Computed values

Formula	Symmetry	Case	Method	Remark	Result
pristine (100) surface of TiN	-	bis(tert-butylimido)bis(dimethylamido)molybdenum adsorbed on a full inhibitor layer of trimethoxy(propyl)silane (bound by Si(nPr)(OMe)3 → SiC5H13O2* + CH3O*; 1.7 per nm²), A = 1.78 nm² per cell	r2SCAN+rVV10	its electronic state is in doubt	minimum molecule–inhibitor H–H distance 2.11 Å; vertical distance of the precursor's Mo above the undisturbed layer's highest heavy atom 3.4 Å; q_Bader of the adsorbed molecule 0.01 e
HfBeSi	P63/mmc	r2SCAN structure	PBEsol + Boltzmann transport with a constant mean free path	the same calculation in r2SCAN missed its lab check	Hall carrier concentration nH at 295 K (from the magnitude of the mean RH) 0.900 ×10²² cm⁻³; carrier Hall mobility normalised to a mean free path of 1 nm at 295 K 1.74 cm²/Vs
RP-phase Sr₃Ti₂O₇ co-doped with 1 La and 1 Na at the Sr site per 2 f.u.	-	energetically preferred among sampled configurations, mechanically free, P1 structure	r2SCAN+rVV10	not checked against measurements	average Ti–ligand bond length 1.942 Å; shortest Ti–X bond (X = any bonded atom) 1.838 Å; effective coordination number (ECoN) of Ti 5.8; largest Ti displacement magnitude u_max from ideal positions 0.16 Å; largest O displacement magnitude u_max from ideal positions 0.24 Å
substitutional chlorine impurity (Cl_O) in amorphous In-Ga-Zn-O of composition In:Ga:Zn = 3:1:1	-	n-type limit (EF at the CBM), ½Cl₂ and ½O₂ reservoirs, O site with pre-defect bonds to In of 2.10, 2.18, 2.23 and 2.40 Å	DFT (r2SCAN)	a learned potential made the glass; not checked against measurements; one site in one model	formation energy at charge +1 0.83 eV
Pb2ZrTiO6	R3m	Zn on Pb's site, on the 3a site with 9 O neighbours at a mean 2.77 Å, with the pure elements as reservoirs	r2SCAN with HSE06 band edges	not checked against measurements	formation energy for EF in the middle of the band gap 0.70 eV; thermodynamically stable charge state at EF = E_VBM + Eg/2 0.00 e
CHCCH* on Mo(321)	-	-	optB88-vdW//rev-vdW-DF2	the same calculation in rev-vdW-DF2 missed its lab check	reaction energy of formation from gaseous CH₄ and gaseous H₂ 2.15 eV
gas-phase reaction HfCl4 + SiH(NH2)3 → HfHCl3 + SiCl(NH2)3	-	second reactant: a molecular model of a hydride on nitride; surface modeled: silicon nitride	transition-state theory with Eckart tunneling on ωB97M-V//ωB97X-D3(BJ)	not checked against measurements; in ωB97M-V at 300 °C it's limited by the products' separation, so only an upper bound; the pair has a much lower bound form, so the molecule may stay on the site instead; another of the model's groups binds in the highest saddle, which may lie too low; a lower saddle may exist; overstated, as the saddle lies below the reactants; the pair may be trapped as a complex	log₁₀ of the second-order rate constant (cm³ molecule⁻¹ s⁻¹) in the infinite-pressure limit at 100 °C -19.7; log₁₀ of the second-order rate constant (cm³ molecule⁻¹ s⁻¹) in the infinite-pressure limit at 200 °C -17.4; log₁₀ of the second-order rate constant (cm³ molecule⁻¹ s⁻¹) in the infinite-pressure limit at 300 °C -15.9; log₁₀ of the second-order rate constant (cm³ molecule⁻¹ s⁻¹) in the infinite-pressure limit at 400 °C -15.5
a-Ga-Zn-O (cation ratio Ga:Zn = 2:1)	-	O atom (bonded to 2 Ga and 1 Zn; 3.16 Å from the defect) at an O vacancy (charge +2; the missing O was bonded to 3 Ga; nearest metals Ga at 2.0 Å, Ga at 2.2 Å, Ga at 2.4 Å, Zn at 3.1 Å and Ga at 3.1 Å)	HSE06 on r2SCAN geometries	such values missed their lab check; a learned potential made the glass	nuclear quadrupole coupling constant C_Q of ¹⁷O 6.07 MHz